Calculated properties

BaGeF4 (Amm2) by r2SCAN → formation energy -3.13 eV/atom
Ti2Zn3Ga (Pmm2) by PBEsol → formation energy -0.30 eV/atom
Au3ZnAl2 (P4/mmm) by LDA → formation energy -0.31 eV/atom
NbRuAl (Cmcm) by vdW-DF2 (remark: doubtful: it includes the strain energy of another functional's geometry) → formation energy -0.36 eV/atom
ordered Ni2Sn0.5Si0.5O4 (F-43m) by PBEsol → formation energy -1.26 eV/atom
Ti5TaAu2 (P-4m2) by r2SCAN → formation energy -0.36 eV/atom
Rb2AuI (P4/mmm) by HSE06 → formation energy -0.93 eV/atom
Sr6Bi3IBr2 (C2/m) by HSE06 → formation energy -1.49 eV/atom
TiPdSi (F-43m) by PET-OMAD-S (machine-learned potential) → formation energy -0.69 eV/atom
BaMgZnSe3 (Cmcm) by PBEsol → formation energy -1.33 eV/atom
Hf2WN (Immm) by N12 → formation energy -0.59 eV/atom
SrHg2Ge2 (I4/mmm) by PBEsol+D3(BJ) (remark: doubtful: it includes the strain energy of another functional's geometry) → formation energy -0.31 eV/atom
K2BiOF5 (I4mm) by HSE06 → formation energy -2.16 eV/atom
MgMoAu2 (P4/mmm) by HSE06 (remark: doubtful: it includes the strain energy of another functional's geometry) → formation energy -0.01 eV/atom
AgTaW2Mo4 (P4/mmm) by LDA (remark: doubtful: it includes the strain energy of another functional's geometry) → formation energy 0.21 eV/atom
TiCu3 (Fm-3m) by HSE06 → formation energy 0.01 eV/atom